Compound; Case; Functional; Remark; Log10 of the net rate per site in s⁻¹, ignoring competing reactions (150 °C); Log10 of the net rate per site in s⁻¹, ignoring competing reactions (250 °C); Log10 of the net rate per site in s⁻¹, ignoring competing reactions (350 °C); Log10 of the net rate per site in s⁻¹, ignoring competing reactions (450 °C)
SiO2(101) (α-cristobalite, OCH3 coverage 4.9 nm⁻²); reaction OMe* + BuSH → SBu* + MeOH (BuSH = butanethiol), 1.63 nm² cell, gas at 10 Pa; transition-state theory on rev-vdW-DF2//r2SCAN+rVV10; this method missed its lab check on sticking probabilities; -20.6; -17.0; -14.5; -12.7